Calculated properties

When RuZn2 in I41/amd is calculated with r2SCAN, the theoretical band gap is 0.00 eV.
We ran HSE06 on orthorhombic CsTm2Cu3Se5 in Cmcm (remark: 4f levels left out) and found that its theoretical band gap is 2.15 eV.
When CaCuZn11 in C2/m is calculated with r2SCAN, the theoretical band gap is 0.00 eV.
When tetragonal Ti5MoZn4 in P4/mmm is calculated with r2SCAN, the theoretical band gap is 0.00 eV.
When rhombohedral K2Ir(IO3)6 in R-3 is calculated with r2SCAN, the theoretical band gap is 0.59 eV.
We ran r2SCAN+rVV10 on rhombohedral AsI3 (arsenic triiodide) in R-3 and found that its theoretical band gap is 2.34 eV. As measured, AsI3 (R-3) has a band gap of 2.54 eV (single crystal, linear extrapolation to 0 K).
When Cr2GeVS6 in R3 is calculated with r2SCAN, the theoretical band gap is 0.31 eV.
We ran HSE06 on monoclinic CsCuInCl6 in C2 and found that its theoretical band gap is 2.93 eV.
We ran HSE06 on spinel zinc thiochromite and found that its theoretical band gap is 1.68 eV.
We ran r2SCAN on ScCu8Ga3 in P3m1 and found that its theoretical band gap is 0.00 eV.
When tetragonal Pd2Pt9Ag in P4/mmm is calculated with r2SCAN, the theoretical band gap is 0.00 eV.
When monoclinic Ta7Te12 in C2/m is calculated with HSE06, the theoretical band gap is 0.00 eV.
We ran HSE06 on AgMgP2O7 in C2 and found that its theoretical band gap is 2.22 eV.
We ran HSE06 on tetragonal Rb4AgF5 in I4 and found that its theoretical band gap is 4.75 eV.
When monoclinic CeS2Br2 in C2/m is calculated with r2SCAN+rVV10, the theoretical band gap is 0.75 eV.
We ran r2SCAN on monoclinic ZrVAs in P21/m and found that its theoretical band gap is 0.00 eV.
We ran r2SCAN on Na3RhH6 in Pnma and found that its theoretical band gap is 3.48 eV.
When trigonal Mg2In2Te5 in P-3m1 is calculated with r2SCAN+rVV10, the theoretical band gap is 0.85 eV.
We ran HSE06 on orthorhombic Ni2CoNpO8 in Cmmm and found that its theoretical band gap is 0.80 eV.
When orthorhombic RbCo2Se3 in Cmcm is calculated with HSE06, the theoretical band gap is 0.00 eV.
When tetragonal NdMnPO in P4/nmm is calculated with HSE06 (remark: 4f levels left out), the theoretical band gap is 1.71 eV.
When orthorhombic Ni4Al in Imma is calculated with r2SCAN, the theoretical band gap is 0.00 eV.
We ran HSE06 on trigonal NaErMgCl6 in P-31c (remark: 4f levels left out) and found that its theoretical band gap is 6.63 eV.
We ran HSE06 on monoclinic Cs2PuV3F12 in C2/m and found that its theoretical band gap is 0.00 eV.
When Ba2Ho(BO3)2Cl in P21/m is calculated with HSE06 (remark: 4f levels left out), the theoretical band gap is 5.82 eV.
We ran HSE06 on triclinic C4H4Mn3O10P2 in P-1 and found that its theoretical band gap is 4.78 eV.
When monoclinic CdCo2Br6 in C2/m is calculated with r2SCAN+U+rVV10, the theoretical band gap is 2.79 eV.
When orthorhombic Cs2HgBr3Cl in Immm is calculated with HSE06, the theoretical band gap is 2.07 eV.
We ran r2SCAN+rVV10 on orthorhombic La2Si2I in Imma and found that its theoretical band gap is 0.00 eV.
When monoclinic Cs3BS3 in P21/c is calculated with r2SCAN+rVV10, the theoretical band gap is 2.81 eV.
We ran r2SCAN+rVV10 on monoclinic PbBi2O4 in C2/m and found that its theoretical band gap is 2.28 eV.
When monoclinic KPaI6 in C2/m is calculated with HSE06, the theoretical band gap is 2.47 eV.